Simulation summary

| compound | symmetry | functional | result |
|---|---|---|---|
| Zr₂Ir₂In | P4/mbm | r²SCAN | signed spin polarisation of the current (majority +, minority −) 0.00 %; lowest plasma frequency ωp along any direction 4.11 eV; largest principal plasma frequency 4.33 eV; resistivity × mean free path (ρλ) 14.8 10⁻¹⁶ Ω m²; ρλ along the best axis 13.5 10⁻¹⁶ Ω m²; resistivity times electron mean free path along the axis where the product is largest 18.6 10⁻¹⁶ Ω m² |
| Pd₄Au | I4/m | r²SCAN | signed spin polarisation of the current (majority +, minority −) 19 %; lowest plasma frequency ωp along any direction 5.07 eV; largest principal plasma frequency 5.17 eV; resistivity × mean free path (ρλ) 9.6 10⁻¹⁶ Ω m²; ρλ along the best axis 9.1 10⁻¹⁶ Ω m²; resistivity times electron mean free path along the axis where the product is largest 9.8 10⁻¹⁶ Ω m² |
| Nb2SbS2 | P21/m | r²SCAN | signed spin polarisation of the current (majority +, minority −) 0.00 %; lowest plasma frequency ωp along any direction 0.93 eV; largest principal plasma frequency 3.55 eV; resistivity × mean free path (ρλ) 35.1 10⁻¹⁶ Ω m²; ρλ along the best axis 15.6 10⁻¹⁶ Ω m²; resistivity times electron mean free path along the axis where the product is largest 223.9 10⁻¹⁶ Ω m² |
| Ti₅CuBi₃ | P6₃/mcm | r²SCAN | signed spin polarisation of the current (majority +, minority −) 0.00 %; lowest plasma frequency ωp along any direction 2.14 eV; largest principal plasma frequency 3.08 eV; resistivity × mean free path (ρλ) 23.8 10⁻¹⁶ Ω m²; ρλ along the best axis 15.6 10⁻¹⁶ Ω m²; resistivity times electron mean free path along the axis where the product is largest 32.2 10⁻¹⁶ Ω m² |
| Ag₂Te₃ | Fdd2 | r²SCAN+rVV10 | signed spin polarisation of the current (majority +, minority −) 0.00 %; rms electron velocity at the Fermi level 4.63 10⁵ m/s; lowest plasma frequency ωp along any direction 1.96 eV; resistivity × mean free path (ρλ) 31.9 10⁻¹⁶ Ω m²; ρλ along the best axis 25.9 10⁻¹⁶ Ω m²; resistivity times electron mean free path along the axis where the product is largest 55.4 10⁻¹⁶ Ω m² |
| Sc₂GeS | R-3m | r²SCAN | signed spin polarisation of the current (majority +, minority −) 0.00 %; lowest plasma frequency ωp along any direction 2.55 eV; largest principal plasma frequency 3.09 eV; resistivity × mean free path (ρλ) 33.9 10⁻¹⁶ Ω m²; ρλ along the best axis 30.5 10⁻¹⁶ Ω m²; resistivity times electron mean free path along the axis where the product is largest 43.7 10⁻¹⁶ Ω m² |
| Ta₂Se | P4/nmm | r²SCAN | signed spin polarisation of the current (majority +, minority −) 0.00 %; lowest plasma frequency ωp along any direction 2.19 eV; largest principal plasma frequency 2.99 eV; resistivity × mean free path (ρλ) 21.2 10⁻¹⁶ Ω m²; ρλ along the best axis 18.5 10⁻¹⁶ Ω m²; resistivity times electron mean free path along the axis where the product is largest 30.1 10⁻¹⁶ Ω m² |
| NdW₆S₈ | R-3 | r²SCAN+rVV10 | signed spin polarisation of the current (majority +, minority −) 0.00 %; rms electron velocity at the Fermi level 2.41 10⁵ m/s; lowest plasma frequency ωp along any direction 1.07 eV; resistivity × mean free path (ρλ) 46.4 10⁻¹⁶ Ω m²; ρλ along the best axis 21.8 10⁻¹⁶ Ω m²; resistivity times electron mean free path along the axis where the product is largest 106.3 10⁻¹⁶ Ω m² |
| ZrNbP | Pnma | r²SCAN | signed spin polarisation of the current (majority +, minority −) 0.00 %; lowest plasma frequency ωp along any direction 2.90 eV; largest principal plasma frequency 3.38 eV; resistivity × mean free path (ρλ) 19.8 10⁻¹⁶ Ω m²; ρλ along the best axis 18.0 10⁻¹⁶ Ω m²; resistivity times electron mean free path along the axis where the product is largest 23.3 10⁻¹⁶ Ω m² |
| Bi₂InTe₄ | R-3m | r²SCAN+rVV10 | signed spin polarisation of the current (majority +, minority −) 0.00 %; rms electron velocity at the Fermi level 3.78 10⁵ m/s; lowest plasma frequency ωp along any direction 2.48 eV; resistivity × mean free path (ρλ) 30.5 10⁻¹⁶ Ω m²; ρλ along the best axis 28.1 10⁻¹⁶ Ω m²; resistivity times electron mean free path along the axis where the product is largest 31.9 10⁻¹⁶ Ω m² |
| AlGe | P63/mmc | r²SCAN | signed spin polarisation of the current (majority +, minority −) 0.00 %; lowest plasma frequency ωp along any direction 4.11 eV; largest principal plasma frequency 10.44 eV; resistivity × mean free path (ρλ) 12.1 10⁻¹⁶ Ω m²; ρλ along the best axis 5.9 10⁻¹⁶ Ω m²; resistivity times electron mean free path along the axis where the product is largest 25.4 10⁻¹⁶ Ω m² |
| HfVMo | Imma | r²SCAN | signed spin polarisation of the current (majority +, minority −) 0.00 %; lowest plasma frequency ωp along any direction 3.39 eV; largest principal plasma frequency 5.12 eV; resistivity × mean free path (ρλ) 10.2 10⁻¹⁶ Ω m²; ρλ along the best axis 7.4 10⁻¹⁶ Ω m²; resistivity times electron mean free path along the axis where the product is largest 13.3 10⁻¹⁶ Ω m² |
| SrY4Se5 | R-3m | r²SCAN | signed spin polarisation of the current (majority +, minority −) 0.00 %; lowest plasma frequency ωp along any direction 2.16 eV; largest principal plasma frequency 4.43 eV; resistivity × mean free path (ρλ) 22.3 10⁻¹⁶ Ω m²; ρλ along the best axis 17.0 10⁻¹⁶ Ω m²; resistivity times electron mean free path along the axis where the product is largest 59.1 10⁻¹⁶ Ω m² |
| ScRu₂P₂ | I4/mmm | r²SCAN | signed spin polarisation of the current (majority +, minority −) 0.00 %; lowest plasma frequency ωp along any direction 3.87 eV; largest principal plasma frequency 5.26 eV; resistivity × mean free path (ρλ) 15.3 10⁻¹⁶ Ω m²; ρλ along the best axis 11.3 10⁻¹⁶ Ω m²; resistivity times electron mean free path along the axis where the product is largest 18.5 10⁻¹⁶ Ω m² |
| Sc₃Pt₂ | I4/mmm | r²SCAN+rVV10 | signed spin polarisation of the current (majority +, minority −) 0.00 %; rms electron velocity at the Fermi level 5.86 10⁵ m/s; lowest plasma frequency ωp along any direction 3.86 eV; resistivity × mean free path (ρλ) 12.0 10⁻¹⁶ Ω m²; ρλ along the best axis 10.2 10⁻¹⁶ Ω m²; resistivity times electron mean free path along the axis where the product is largest 18.2 10⁻¹⁶ Ω m² |
| Y₃Ag | Pnma | r²SCAN+rVV10 | signed spin polarisation of the current (majority +, minority −) 0.00 %; rms electron velocity at the Fermi level 1.82 10⁵ m/s; lowest plasma frequency ωp along any direction 1.25 eV; resistivity × mean free path (ρλ) 60.5 10⁻¹⁶ Ω m²; ρλ along the best axis 59.1 10⁻¹⁶ Ω m²; resistivity times electron mean free path along the axis where the product is largest 62.7 10⁻¹⁶ Ω m² |